Calculated properties

At the r²SCAN+rVV10 level, the reaction O-H* + (O)2Zr(NEtMe)2* → (O)3Zr(NEtMe)* + HNEtMe (later ligand exchange; following O-H* + Zr(NEtMe)4 → O-Zr(NEtMe)3* + HNEtMe and then O-H* + O-Zr(NEtMe)3* → (O)2Zr(NEtMe)2* + HNEtMe; the grafted Zr is bonded to four O of the surface) on hydroxylated m-ZrO2(-111) slab carrying 4.5 bridging OH groups per square nanometre (1.33 nm² supercell) (remark: may be largely strain) shows a length of the new Zr-O bond in the product of 2.01 Å.

According to r²SCAN+rVV10, the reaction Sn-O-H* + ZrCl4 → Sn-O-ZrCl3* + HCl (next cycle's ligand exchange; following O-H* + SnCl4 → O-SnCl3* + HCl and then O-SnCl3* + H2O → O-SnCl2(OH)* + HCl and then O-SnCl2(OH)* + H2O → O-SnCl(OH)2* + HCl and then O-SnCl(OH)2* + H2O → O-Sn(OH)3* + HCl; the grafted Sn is bonded to one O and one OH of the surface) on (101)-oriented alpha-cristobalite SiO2 with a silanol number of 4.9 OH/nm2 (all single silanols) (1.63 nm² supercell) (remark: the starting surface has a lower form) has a length of the new Zr-O bond in the product of 1.91 Å.